Calculated properties

crystal	symmetry	system	theory	remark	WF [eV]
RhCoNiAl3	P3m1	(11-20)-oriented surface, 8.2 Å thin film	HSE06	doubtful	4.81
Ba3Au4Cu2	C2/m	(010)-oriented surface, 4.6 Å thin film	HSE06	-	3.23
ScAuZnIn	F-43m	(110)-oriented surface, 7.0 Å thin film	HSE06	-	4.17
WNiAl	Cmmm	(010)-oriented surface, 14.7 Å thin film	HSE06	-	4.50